hydrogen outdiffusion at the copper (110) surface, 1.8 H atoms/nm², from the most stable subsurface site within 2.15 Å of the surface to the most stable surface site | r²SCAN+rVV10 on rescaled rev-vdW-DF2 geometries | overall barrier (without zero-point energy) 0.41 eV
gas-phase dissociation Ti(NMe2)4⁺ → Ti(NMe2)3 + NMe2⁺ | ωB97M-V//ωB97X-D3(BJ) (remark: not checked against measurements; a ground state's spin is unsure; the ion is taken intact, though it has a lower isomer) | dissociation energy at 0 K 5.27 eV
H-terminated diamond(111) (one H per surface C atom), band of the antisymmetric Si-C stretch of CH3 bonded to Si (mixed with the rock of CH3 bonded to Si; 2 modes per cell) at the reacting site after the step C-H* + SiMe3(NMe2) → C-SiMe3* + HNMe2, A_cell = 0.9 nm² | rev-vdW-DF2 (remark: the product may have lower forms) | harmonic wavenumber (intensity-weighted mean) 641 cm-1
acac* + HCOOH* → Hacac* + HCOO* on Mo(110), Hacac: acetylacetone (enol), acac: acetylacetonate | harmonic transition-state theory on RPBE//rev-vdW-DF2 | log10 of the forward rate constant in s⁻¹ (200 °C, per site at unit coverages) 6.9 | log10 of the forward rate constant in s⁻¹ (300 °C, per site at unit coverages) 7.9 | log10 of the forward rate constant in s⁻¹ (400 °C, per site at unit coverages) 8.5 | log10 of the backward rate constant in s⁻¹ (300 °C, per site at unit coverages) 10.0
In-Ga-Zn oxide (amorphous, 5:1:3 metal atomic ratio), O atom (bonded to 1 In, 1 Ga and 2 Zn; 3.80 Å from the defect) at interstitial H (charge -1; as a hydroxyl; nearest metals In at 2.5 Å, In at 2.6 Å, In at 2.6 Å, In at 2.7 Å and Zn at 3.4 Å) | HSE06 on r²SCAN geometries (remark: such values missed their lab check; a learned potential made the glass; it may ionize in a larger cell; metals trap two of the electrons, and in HSE06 such forms are almost never as stable as charge +1; includes a lasting rearrangement of the glass) | quadrupole coupling C_Q of ¹⁷O -2.07 MHz
α-Al2O3 (R-3c), Au on Al's site, in its lowest form at each charge | HSE06 (remark: the supercell may bias an open shell's anisotropy; not checked against measurements) | transition level above the valence band top at a hydrostatic volume change of -1.5% (-1/-2) 4.200 eV | transition level above the valence band top at a hydrostatic volume change of +1.5% (-1/-2) 4.058 eV | transition level above the valence band top at -2% biaxial strain in the (001) plane (-1/-2) 4.294 eV | transition level above the valence band top at +2% biaxial strain in the (001) plane (-1/-2) 3.765 eV | transition level above the valence band top at -1% strain under uniaxial stress along [100] in the most favourable orientation (-1/-2) 4.186 eV | transition level above the valence band top at +1% strain under uniaxial stress along [100] in the most favourable orientation (-1/-2) 4.096 eV
ordered Hf0.5Zr0.5O2 (Pc), defect pair of silicon at the hafnium position and the hydrogen interstitial, C1-symmetric defect in the -1 charge state, polar orthorhombic host with alternating hafnium and zirconium (001) planes | r²SCAN | bond length H-Si (at the defect) 1.400 Å | net spin moment 0 μB
gaseous PHF2, name: difluorophosphine | CCSD(T)//ωB97X-D3(BJ) (remark: not checked against measurements; the ion is at best metastable) | adiabatic electron affinity -0.05 eV | anion vertical detachment energy 2.59 eV